Computed values

crystal  case  theory  remark  result
vapor-phase ligand metathesis of MoCl4 with AlI3 giving MoCl3I and AlClI2  -  PW6B95-D3(BJ)//ωB97X-D3(BJ)  not checked against measurements  ΔH of reaction at 298 K -18.5 kJ/mol
B2 on Co/Si-terminated CoSi(100)  -  rev-vdW-DF2  the surface itself rearranges  net Bader charge of the adsorbate -1.71 e; adsorbate-induced work function change, one adsorbate per 1.17 nm² 0.10 eV; ω_max of the adsorbate (harmonic) 1069 cm-1
reaction HMe-amd* → Me-amd* + H* on Ni(111)  HMe-amd: N,N'-dimethylacetamidine, Me-amd: N,N'-dimethylacetamidinate  harmonic transition-state theory on r2SCAN+rVV10//rev-vdW-DF2  the same calculation in rev-vdW-DF2 missed its lab check on barriers  log₁₀ of the forward rate constant kf (s⁻¹) at 200 °C 9.5; log₁₀ of the forward rate constant kf (s⁻¹) at 300 °C 10.4; log₁₀ of the forward rate constant kf (s⁻¹) at 400 °C 11.0; log10 kb (s⁻¹ per site, unit coverages) at 300 °C 4.2; log10 of the fraction of gas-phase collisions with the surface that lead to reaction at 300 °C 0.0
the Σ17 (530)[001] symmetric tilt grain boundary in fcc Ir  -  PBEsol + SOC + Landauer transport  the same calculation in r2SCAN missed its lab check  area-normalized resistance 0.551 fΩ m²; average reflection probability R 51.8 %; area-normalised Landauer conductance, G/A 0.9406 ×10¹⁵ S/m²
the gas-phase dissociative electron attachment e⁻ + CF3OCHF2 → CHF2O + CF3⁻  parent molecule: difluoromethyl trifluoromethyl ether  ωB97M-V//ωB97X-D3(BJ)  not checked against measurements  thermochemical threshold at 0 K 2.63 eV
gaseous Te(NH2)2  name: diamidotellurium  ωB97M-V//ωB97X-D3(BJ)  -  change in cation energy upon geometry optimization from the neutral structure -0.52 eV
amorphous In-Ga-Zn oxide (In:Ga:Zn = 2:1:3)  O atom (bonded to 2 In and 1 Ga; 3.77 Å from the defect) at interstitial H (charge +1; as a hydroxyl; nearest metals Zn at 2.4 Å, Zn at 2.4 Å, In at 2.7 Å, In at 2.8 Å and In at 2.8 Å)  r²SCAN  such values missed their lab check; a learned potential made the glass  C_Q (e²qQ/h) of ¹⁷O 4.91 MHz; quadrupole asymmetry parameter η 0.42
amorphous gallium-zinc oxide (2:1 Ga:Zn)  Ga atom (bonded to 4 O and 1 H; to 4 O without the defect; 2.13 Å from the defect) at interstitial H (charge -1; as H on metal; nearest metals Ga at 1.6 Å, Ga at 2.1 Å, Ga at 2.9 Å, Zn at 3.1 Å and Zn at 3.2 Å)  HSE06 on r2SCAN geometries  such values missed their lab check; a learned potential made the glass; usually not the lowest form at this charge; includes a lasting rearrangement of the glass  ⁷¹Ga quadrupolar coupling constant C_Q -25.9 MHz